When SrIr2Al2 (space group P4/nmm) is calculated with r²SCAN, the states at the Fermi level is 0.33 per eV per atom.

When SrPtAuBi2 (space group P2_1/m, monoclinic) is calculated with r2SCAN+rVV10, the interband ε2 (3 eV) is 13 and the interband ε2 (5 eV) is 7.1.

We ran r2SCAN+rVV10 on C8H7CoNO5 (space group P-1, triclinic) and found that its mean Bader basin volume (N) is 11.9 Å³, its mean Bader basin volume (H) is 4.0 Å³, its mean Bader basin volume (Co) is 9.8 Å³, its mean Bader basin volume (C) is 8.7 Å³ and its mean Bader basin volume (O) is 15.8 Å³.

We ran r²SCAN on Mg2AuAl3 (space group P6_3/mmc, hexagonal) and found that its permittivity at 633 nm (ε1) is -17 and its permittivity at 633 nm (ε2) is 35.

We ran r2SCAN+U on GaCrTiO6 (space group P4_2nm, tetragonal) and found that its energy above hull is 110 meV/atom and its density is 4.96 g/cm³.

We ran r²SCAN on ScHf2ZrAs4 (space group P2/m, monoclinic) and found that its elastic constant (C44) is 99.3 GPa, its elastic constant (C55) is 98.7 GPa, its elastic constant (C66) is 71.1 GPa, its elastic constant (C15) is -39.1 GPa, its elastic constant (C25) is 39.3 GPa and its elastic constant (C35) is -0.3 GPa.

We ran r²SCAN on Ba3P14 (space group P2_1/c, monoclinic) and found that its shear modulus is 13.2 GPa, its Young's modulus is 33.3 GPa, its Poisson ratio is 0.26, its density is 3.18 g/cm³, its hydrostatic bulk modulus is 22.3 GPa and its universal anisotropy index is 0.59.

When Cs2CaSnCl6 (space group Fm-3m) is calculated with r2SCAN+rVV10, the volume is 33 Å³/atom.

When BaCu2F6 (space group P2_1/m, monoclinic) is calculated with r²SCAN, the nearest neighbours (Cu–F) is 1.88 Å and the nearest neighbours (Ba–F) is 2.65 Å.

We ran r²SCAN on Cs2CeO3 (space group Cmc2_1, orthorhombic) and found that its volume is 24 Å³/atom.

When C9H8N12O8 (space group P-1) is calculated with r2SCAN+rVV10, the formation energy is 0.0 eV/atom.

We ran r²SCAN on WPt8 (space group I4/mmm, tetragonal) and found that its interband ε2 (0.5 eV) is 88, its interband ε2 (0.75 eV) is 69, its interband ε2 (1 eV) is 61, its interband ε2 (1.25 eV) is 56, its interband ε2 (1.5 eV) is 57 and its interband ε2 (2 eV) is 38.

We ran r²SCAN on LaRuAl5 (space group P4/mmm, tetragonal) and found that its bulk modulus is 90 GPa.

When ordered Ge0.25Si0.75O2 (space group P3_221, trigonal) is calculated with r²SCAN, the mean Bader charge (Ge) is 2.61 e, the mean Bader charge (Si) is 3.36 e and the mean Bader charge (O) is -1.59 e.

When C13H10N4O4 (space group P-1, triclinic) is calculated with r2SCAN+rVV10, the mean Bader charge (C) is 0.20 e, the mean Bader charge (H) is 0.15 e, the mean Bader charge (O) is -0.51 e and the mean Bader charge (N) is -0.51 e.

When Ba2InWO6 (space group I4/mmm, tetragonal) is calculated with r2SCAN+U, the quadrupole coupling size (In) is 80.6 MHz, the highest NQR line (In) is 13.4 MHz, the field gradient Vzz (W) is 6.31 ×10²¹ V/m² and the field gradient's asymmetry (W) is 0.00.

We ran r²SCAN on Cs4CaMg3F12 (space group R-3m, rhombohedral) and found that its electron density of states mass is 0.46 m_e, its effective density of conduction states at 300 K is 7.8e+18 per cm³, its distance to the next conduction band is 1.18 eV, its hole mass is 26 m_e, its hole density of states mass is 20 m_e and its effective density of valence states at 300 K is 2.2e+21 per cm³.

When Ba2Rh4InSn3 (space group P-4m2, tetragonal) is calculated with r²SCAN, the mean Bader charge (Ba) is 1.26 e, the mean Bader charge (Rh) is -0.88 e, the mean Bader charge (In) is 0.37 e and the mean Bader charge (Sn) is 0.21 e.

We ran r²SCAN on Mg2Rh5GeSi2 (space group P4/mbm, tetragonal) and found that its nearest neighbours (Rh–Si) is 2.34 Å, its nearest neighbours (Rh–Ge) is 2.62 Å and its nearest neighbours (Mg–Si) is 2.66 Å.

We ran r²SCAN on La3CuAg (space group Cmcm, orthorhombic) and found that its elastic constant (C44) is 21.3 GPa, its elastic constant (C55) is 20.5 GPa and its elastic constant (C66) is 21.8 GPa.

We ran r²SCAN on La2Cu4AuSi3 (space group P-4m2) and found that its theoretical band gap with spin-orbit coupling is 0.00 eV.

When C24H28N2 (space group P-1, triclinic) is calculated with r2SCAN+rVV10, the mean Bader charge (C) is 0.08 e, the mean Bader charge (H) is 0.01 e and the mean Bader charge (N) is -1.20 e.

When La7Co2In3 (space group Cmmm, orthorhombic) is calculated with r²SCAN, the net magnetic moment is 0.0 μB/atom.

We ran r²SCAN on MgNiB4 (space group Pbam, orthorhombic) and found that its interband ε2 (3 eV) is 12 and its interband ε2 (5 eV) is 7.5.

We ran r²SCAN on TaNb4S8 (space group P6_3/mmc, hexagonal) and found that its states at the Fermi level is 0.26 per eV per atom.

We ran r²SCAN on TiNiIn5 (space group P4/mmm, tetragonal) and found that its states at the Fermi level per eV per atom of its element (Ti 3d) is 0.82, its states at the Fermi level per eV per atom of its element (Ni 3d) is 0.33, its states at the Fermi level per eV per atom of its element (In 5s) is 0.059 and its states at the Fermi level per eV per atom of its element (In 5p) is 0.15.

When K2AgI3 (space group Pnma, orthorhombic) is calculated with r2SCAN+rVV10, the mean Bader basin volume (K) is 22.6 Å³, the mean Bader basin volume (Ag) is 24.6 Å³ and the mean Bader basin volume (I) is 51.4 Å³.

When Y3InTe2 (space group Immm, orthorhombic) is calculated with r2SCAN+rVV10, the mean Bader charge (Y) is 1.64 e, the mean Bader charge (In) is -1.91 e and the mean Bader charge (Te) is -1.50 e.

We ran HSE06 on PmBiO4 (space group C2/c, monoclinic) (remark: 4f levels left out) and found that its theoretical band gap is 2.3 eV.

When MgCo6P4 (space group P-6m2, hexagonal) is calculated with r²SCAN, the interband ε2 (3 eV) is 14 and the interband ε2 (5 eV) is 8.5.

We ran r²SCAN on Ba5Ru2O10 (space group P63/mmc) and found that its distance to the next valence band of its spin is 0.00 eV.

We ran r²SCAN on Zr2N2Se (space group P63/mmc) and found that its electron density of states mass is 0.72 m_e, its effective density of conduction states at 300 K is 1.5e+19 per cm³, its distance to the next conduction band is 0.39 eV, its hole mass is 0.49 m_e, its hole density of states mass is 0.49 m_e and its effective density of valence states at 300 K is 8.6e+18 per cm³.